HgZn3Se4 (P-43m)
functional: PET-OMat-S (machine-learned potential)
lowest zone-center optical phonon frequency (negative if imaginary): 37.53 cm⁻¹

hcp hafnium (P63/mmc), under biaxial strain of -1% in the (10-10) plane
functional: HSE
lowest zone-center optical phonon frequency (negative if imaginary): 74.52 cm⁻¹

stannite Cu2MnSnSe4 (I-42m), +1% biaxial strain in the (001) plane
functional: GGA-PBEsol
lowest zone-center optical phonon frequency (negative if imaginary): 53.91 cm⁻¹

Ca3AlN3 (P4/mmm), uniaxial strain ε = -1% along [001]
functional: PET-OMAD-S (machine-learned potential)
lowest zone-center optical phonon frequency (negative if imaginary): 154.3 cm⁻¹

BAl2N3 (Cc)
functional: r²SCAN
lowest zone-center optical phonon frequency (negative if imaginary): 258.4 cm⁻¹
average high-frequency dielectric constant: 4.482
orientationally averaged refractive index in the long-wavelength limit: 2.117

Mo2Ru4AgAl (R-3m)
functional: MACE-MPA-0 (machine-learned potential)
lowest zone-center optical phonon frequency (negative if imaginary): 96.65 cm⁻¹

FrTl2NbS4 (I-42m), uniaxial strain ε = -0.8% along [110]
functional: r²SCAN
lowest zone-center optical phonon frequency (negative if imaginary): 25.39 cm⁻¹
average high-frequency dielectric constant: 5.039
orientationally averaged refractive index in the long-wavelength limit: 2.245

LaGaCO (R-3m)
functional: HSE
lowest zone-center optical phonon frequency (negative if imaginary): 79.28 cm⁻¹

AuNbF6 (Fm-3m)
functional: SevenNet-l3i5+D3(BJ) (machine-learned potential)
lowest zone-center optical phonon frequency (negative if imaginary): -28.99 cm⁻¹

AlBiO3 (C2/m), under biaxial strain of -1% in the (001) plane
functional: SevenNet-0 (machine-learned potential)
lowest zone-center optical phonon frequency (negative if imaginary): 67.52 cm⁻¹

ZrAu6Al (P4/mmm)
functional: MACE-MPA-0 (machine-learned potential)
lowest zone-center optical phonon frequency (negative if imaginary): 33.66 cm⁻¹

ScInN2 (R3m), ε_biax = -1.5% in the (0001) plane, all other strains zero
functional: r²SCAN
lowest zone-center optical phonon frequency (negative if imaginary): 101.3 cm⁻¹

Ca3AlO4F (I4/mcm)
functional: r²SCAN
lowest zone-center optical phonon frequency (negative if imaginary): 51.93 cm⁻¹
average high-frequency dielectric constant: 3.236
orientationally averaged refractive index in the long-wavelength limit: 1.799
refractive index difference n_e − n_o: -0.006

Cd2Mg2ZnSe5 (R3m)
functional: r²SCAN
lowest zone-center optical phonon frequency (negative if imaginary): 27.17 cm⁻¹

1T-niobium ditelluride, uniaxial strain ε = +1.5% along [11-20]
functional: r2SCAN+D3(BJ)
lowest zone-center optical phonon frequency (negative if imaginary): 112.0 cm⁻¹

Y3FeSb (Pm-3m)
functional: HSE
lowest zone-center optical phonon frequency (negative if imaginary): 73.40 cm⁻¹

Ag2CdSe4 (I41/a), at a pressure of 6 GPa
functional: GGA-PBEsol
lowest zone-center optical phonon frequency (negative if imaginary): -44.01 cm⁻¹

SrTeF6 (C2/m)
functional: HSE
lowest zone-center optical phonon frequency (negative if imaginary): 20.91 cm⁻¹

tantalum mononitride (P-62m), at a pressure of 4 GPa
functional: PET-MAD-S 1.6 (machine-learned potential)
lowest zone-center optical phonon frequency (negative if imaginary): 164.4 cm⁻¹

CaCdSn3O8 (Cm)
functional: r²SCAN
lowest zone-center optical phonon frequency (negative if imaginary): 107.2 cm⁻¹
average high-frequency dielectric constant: 3.709
orientationally averaged refractive index in the long-wavelength limit: 1.926

ZrSnS3Se (C2/m)
functional: PET-OMAD-S (machine-learned potential)
lowest zone-center optical phonon frequency (negative if imaginary): 38.60 cm⁻¹

Ta3W2V (P4/mmm)
functional: PET-OMat-S (machine-learned potential)
lowest zone-center optical phonon frequency (negative if imaginary): 62.62 cm⁻¹

Cr2Pt3 (I4/mmm), cell parameters taken from V2Pt3
functional: PET-OMat-S (machine-learned potential)
lowest zone-center optical phonon frequency (negative if imaginary): 60.35 cm⁻¹

K4H2ClBr (P2/m), under biaxial strain of +1.5% in the (001) plane
functional: PET-OMat-S (machine-learned potential)
lowest zone-center optical phonon frequency (negative if imaginary): 52.59 cm⁻¹